dissociation of adsorbed CHCHCHCHC to adsorbed CHCHCHC and CH on Si-terminated HfSi(210) (lattice constants b < c < a) by harmonic transition-state theory on RPBE//rev-vdW-DF2 (remark: the barrier may be too low, as DFT didn't follow the whole path) => decadic logarithm of the forward rate coefficient in s⁻¹ at 200 °C 1.1, decadic logarithm of the forward rate coefficient in s⁻¹ at 300 °C 3.2, decadic logarithm of the forward rate coefficient in s⁻¹ at 400 °C 4.7, log10 of the reverse rate coefficient in s⁻¹ per surface site at 300 °C, for unit coverages of the reacting species 3.5
MoOF4(ads) → MoF4(ads) + O(ads) on Mo(110) at a CO precoverage of 10.7 nm⁻², surface cell area 1.12 nm² by harmonic transition-state theory on r2SCAN+rVV10//rev-vdW-DF2 (remark: the same calculation in rev-vdW-DF2 missed its lab check on clean surfaces' barriers; a ligand has nearly left the adsorbed molecule; the barrier may be far too high, as the path may not begin at the reactant's lowest pose; the saddle has no imaginary mode on a rigid slab; may be too fast, as any rise to the separated fragments isn't counted) => decadic logarithm of the forward rate coefficient in s⁻¹ at 200 °C 6.2, decadic logarithm of the forward rate coefficient in s⁻¹ at 300 °C 7.3, decadic logarithm of the forward rate coefficient in s⁻¹ at 400 °C 8.1
RhCl(CO)* dissociation into RhCl* and CO* on Rh(100) by harmonic transition-state theory on RPBE//rev-vdW-DF2 => decadic logarithm of the forward rate coefficient in s⁻¹ at 200 °C 8.5, decadic logarithm of the forward rate coefficient in s⁻¹ at 300 °C 9.3, decadic logarithm of the forward rate coefficient in s⁻¹ at 400 °C 9.8, log10 of the reverse rate coefficient in s⁻¹ per surface site at 300 °C, for unit coverages of the reacting species 8.2
reaction MoO2Br2* → MoO2Br* + Br* on Si-terminated tetragonal MoSi2(112) precovered with 4.0 N(CH3)2 per nm², surface cell area 1.24 nm² by harmonic transition-state theory on optB88-vdW//rev-vdW-DF2 (remark: the same calculation in rev-vdW-DF2 missed its lab check on clean surfaces' barriers; the surface itself rearranges; the saddle has no imaginary mode on a rigid slab; may be too fast, as any rise to the separated fragments isn't counted) => decadic logarithm of the forward rate coefficient in s⁻¹ at 200 °C 10.0, decadic logarithm of the forward rate coefficient in s⁻¹ at 300 °C 10.4, decadic logarithm of the forward rate coefficient in s⁻¹ at 400 °C 10.7
reaction Ti(CH3)2(Cp)* → Ti(CH3)2* + (Cp)* on N/Ti-terminated TiN(100) by harmonic transition-state theory on RPBE//rev-vdW-DF2 (remark: the saddle has no imaginary mode on a rigid slab) => decadic logarithm of the forward rate coefficient in s⁻¹ at 200 °C -4.5, decadic logarithm of the forward rate coefficient in s⁻¹ at 300 °C -1.3, decadic logarithm of the forward rate coefficient in s⁻¹ at 400 °C 1.1, log10 of the reverse rate coefficient in s⁻¹ per surface site at 300 °C, for unit coverages of the reacting species 8.4
the reaction Hf(NH)F4* → Hf(NH)F3* + F* on Hf/N-terminated HfN(100) by harmonic transition-state theory on RPBE//rev-vdW-DF2 => decadic logarithm of the forward rate coefficient in s⁻¹ at 200 °C -0.4, decadic logarithm of the forward rate coefficient in s⁻¹ at 300 °C 1.9, decadic logarithm of the forward rate coefficient in s⁻¹ at 400 °C 3.6, log10 of the reverse rate coefficient in s⁻¹ per surface site at 300 °C, for unit coverages of the reacting species 6.5
SiCl4(ad) → SiCl3(ad) + Cl(ad) on Ni/Si-terminated NiSi(111) precovered with CH2CHCH2 at 1.7 × 10¹⁴ cm⁻², surface cell area 1.16 nm² by harmonic transition-state theory on optB88-vdW//rev-vdW-DF2 (remark: the same calculation in rev-vdW-DF2 missed its lab check on clean surfaces' barriers; DFT didn't follow the whole path; may be too fast, as any rise to the separated fragments isn't counted) => decadic logarithm of the forward rate coefficient in s⁻¹ at 200 °C 7.6, decadic logarithm of the forward rate coefficient in s⁻¹ at 300 °C 8.4, decadic logarithm of the forward rate coefficient in s⁻¹ at 400 °C 9.0, log10 of the reactive sticking probability at 300 °C, assuming no blocking by the layer -2.4
Co(CO)2(NO)* dissociation into Co(CO)2* and NO* on Co(0001) by harmonic transition-state theory on rev-vdW-DF2 (remark: this method missed its lab check on barriers; a ligand is bound by another atom than usual) => decadic logarithm of the forward rate coefficient in s⁻¹ at 200 °C 12.1, decadic logarithm of the forward rate coefficient in s⁻¹ at 300 °C 12.2, decadic logarithm of the forward rate coefficient in s⁻¹ at 400 °C 12.3
the reaction CH3N(CH3)CH2CH* → CH3N(CH3)CHCH* + H* on Al-terminated NiAl(100) by harmonic transition-state theory on RPBE//rev-vdW-DF2 => decadic logarithm of the forward rate coefficient in s⁻¹ at 200 °C 4.5, decadic logarithm of the forward rate coefficient in s⁻¹ at 300 °C 6.1, decadic logarithm of the forward rate coefficient in s⁻¹ at 400 °C 7.2, log10 of the reverse rate coefficient in s⁻¹ per surface site at 300 °C, for unit coverages of the reacting species 2.2
the reaction Ru(CH2CHCHCH2)(PhEt)* → Ru(CH2CHCCH2)(PhEt)* + H* on Ru(10-15) precovered with 5.9 CO per nm², 1.69 nm² cell, PhEt: ethylbenzene by harmonic transition-state theory on rev-vdW-DF2 (remark: this method missed its lab check on clean surfaces' barriers; an adsorbed state may be short-lived; may be too fast, as any rise to the separated fragments isn't counted) => decadic logarithm of the forward rate coefficient in s⁻¹ at 200 °C 6.7, decadic logarithm of the forward rate coefficient in s⁻¹ at 300 °C 7.7, decadic logarithm of the forward rate coefficient in s⁻¹ at 400 °C 8.5
reaction Si3H8* → SiH3SiH2* + SiH3* on Si-terminated NiSi2(111) precovered with 7.8 CO per nm², surface cell area 1.15 nm² by harmonic transition-state theory on optB88-vdW//rev-vdW-DF2 (remark: the same calculation in rev-vdW-DF2 missed its lab check on clean surfaces' barriers; the surface itself rearranges; the layer rearranges into a lower form than its reference; an adsorbed state may be short-lived; the layer has a lower arrangement that the search missed; counts from the reactant's rearranged layer; the top may be too high, as its layer is in a higher form than the reactant's; the layer is metastable; only an estimate, as no saddle converged) => decadic logarithm of the forward rate coefficient in s⁻¹ at 200 °C -5.3, decadic logarithm of the forward rate coefficient in s⁻¹ at 300 °C -2.4, decadic logarithm of the forward rate coefficient in s⁻¹ at 400 °C -0.3
HCO* → CH* + O* on Si-terminated ZrSi2(021) (c < a < b) by harmonic transition-state theory on r2SCAN+rVV10//rev-vdW-DF2 (remark: the same calculation in rev-vdW-DF2 missed its lab check on barriers; no saddle was found on the path) => decadic logarithm of the forward rate coefficient in s⁻¹ at 200 °C 6.5, decadic logarithm of the forward rate coefficient in s⁻¹ at 300 °C 7.7, decadic logarithm of the forward rate coefficient in s⁻¹ at 400 °C 8.5, log10 of the reverse rate coefficient in s⁻¹ per surface site at 300 °C, for unit coverages of the reacting species -10.7
the reaction Co(iPr-amd)2* → Co(CH3CH(CH2)NC(CH3)NCH(CH3)CH3)(iPr-amd)* + H* on Co/Si-terminated CoSi(100) precovered with 14.1 Si per nm², 1.56 nm² cell, iPr-amd: N,N'-diisopropylacetamidinate by harmonic transition-state theory on rev-vdW-DF2 (remark: this method missed its lab check on clean surfaces' barriers; the surface itself rearranges; DFT didn't follow the whole path; may be too fast, as any rise to the separated fragments isn't counted) => decadic logarithm of the forward rate coefficient in s⁻¹ at 200 °C -7.6, decadic logarithm of the forward rate coefficient in s⁻¹ at 300 °C -4.0, decadic logarithm of the forward rate coefficient in s⁻¹ at 400 °C -1.5, log10 of the reaction probability per incident gas molecule at 300 °C -5.1
elementary step NHN* + * → N2* + H* on Ir(100) by harmonic transition-state theory on optB88-vdW//rev-vdW-DF2 (remark: the same calculation in rev-vdW-DF2 missed its lab check on barriers) => decadic logarithm of the forward rate coefficient in s⁻¹ at 200 °C 4.4, decadic logarithm of the forward rate coefficient in s⁻¹ at 300 °C 6.0, decadic logarithm of the forward rate coefficient in s⁻¹ at 400 °C 7.1, log10 of the reverse rate coefficient in s⁻¹ per surface site at 300 °C, for unit coverages of the reacting species -1.2
reaction SiH2I2* → SiHI2* + H* on Si-terminated C54-TiSi2(111) precovered with 3.9 (Cp) per nm², surface cell area 1.82 nm² by harmonic transition-state theory on RPBE//rev-vdW-DF2 (remark: an adsorbed state may be short-lived; it may split as it lands; the layer has a lower arrangement that the search missed; the layer rearranges into a higher form than its reference, and a lower one may exist; only an estimate, as no saddle converged; the reactant is unbound in this method, so this means little) => decadic logarithm of the forward rate coefficient in s⁻¹ at 200 °C -9.2, decadic logarithm of the forward rate coefficient in s⁻¹ at 300 °C -5.5, decadic logarithm of the forward rate coefficient in s⁻¹ at 400 °C -2.8
reaction Al(hfac)I2* → AlI2* + hfac* on Al/Cu-terminated θ-CuAl2(101), hfac: hexafluoroacetylacetonate by harmonic transition-state theory on RPBE//rev-vdW-DF2 (remark: DFT didn't follow the whole path; the reactant is unbound in this method, so this means little) => decadic logarithm of the forward rate coefficient in s⁻¹ at 200 °C 7.2, decadic logarithm of the forward rate coefficient in s⁻¹ at 300 °C 8.3, decadic logarithm of the forward rate coefficient in s⁻¹ at 400 °C 9.0